Calculated properties

## substitutional Ti on Al sites at the Al3Sc(111)/TiN(111) interface (N-terminated TiN), one solute atom per 0.87 nm², matched at 1:4 surface cells, rotated by 0°, TiN strained by -3.4% and -3.4%
DFT (r2SCAN) results
remark: not checked against measurements; an idealized interface, with no sites tried inside the TiN; the conductor would break within itself first
surface segregation energy from a substitutional site in bulk Al3Sc to the TiN fracture surface (negative if favorable): -3.89 eV